First-principles data

Within r2SCAN meta-GGA, BaAu3Si (space group R3m) is found to have a DOS at EF of 0.29 per eV per atom.
CaFe3Al9 (space group C2/m, #12) was studied in r2SCAN meta-GGA, where its DOS at EF equals 0.34 per eV per atom.
Within r2SCAN meta-GGA, Li2ScTiS4 (space group P2/m, #10) is found to have a DOS at EF of 0.15 per eV per atom.
Within r2SCAN meta-GGA, CoNi (space group P-6m2, #187) is found to have a DOS at EF of 0.92 per eV per atom.
Within r2SCAN meta-GGA, V8Mo3 (space group C2/m, #12) is found to have a DOS at EF of 1.16 per eV per atom.
Within r2SCAN meta-GGA, Y3RhPt2Ga2Sn (space group Amm2, #38) is found to have a DOS at EF of 0.66 per eV per atom.
VNi15Al4 (space group P4/mmm) was studied in r2SCAN meta-GGA, where its DOS at EF equals 0.49 per eV per atom.
Within r2SCAN meta-GGA, LaScSn (space group P4/nmm, #129) is found to have a DOS at EF of 0.61 per eV per atom.
Ti4AuInN2 (space group P-6m2, #187) was studied in r2SCAN meta-GGA, where its DOS at EF equals 0.55 per eV per atom.
Within r2SCAN meta-GGA, MnPd5Al (space group P4/mmm, #123) is found to have a DOS at EF of 0.38 per eV per atom.
Hf6IrSn2 (space group P-62m, #189) was studied in r2SCAN meta-GGA, where its DOS at EF equals 0.63 per eV per atom.
CoTa4S8 (space group P6_3/mmc, #194) was studied in r2SCAN meta-GGA, where its DOS at EF equals 0.30 per eV per atom.
Th6TcIn2 (space group P-62m) was studied in r2SCAN meta-GGA, where its DOS at EF equals 0.83 per eV per atom.
SrSc4Te6 (space group Cmcm, #63) was studied in r²SCAN+rVV10, where its DOS at EF equals 0.50 per eV per atom.
Within r2SCAN meta-GGA, Ta6CrAl (space group Pm-3, #200) is found to have a DOS at EF of 0.70 per eV per atom.
Within r2SCAN meta-GGA, La2Ru3IrGe4 (space group P-4m2) is found to have a DOS at EF of 0.40 per eV per atom.